Ba2TiZrO6 in Fm-3m by DFT-PBE => mass per unit volume 6.047 g cm⁻³, average nearest-neighbour interatomic distance 2.196 Å, a-axis lattice constant 8.242 Å, ⟨d_NN⟩ (Zr site, 6-fold coordination) 2.119 Å
HfCoSi in F-43m, -2.25% biaxial strain parallel to (110) by DFT-PBEsol => mass per unit volume 9.630 g cm⁻³, average nearest-neighbour interatomic distance 2.420 Å, distance from cobalt to the closest atom in its first coordination shell 2.405 Å, distance from Co to its farthest first-shell neighbor 2.514 Å, ε_zz (z normal to the (110) plane) 2.495 %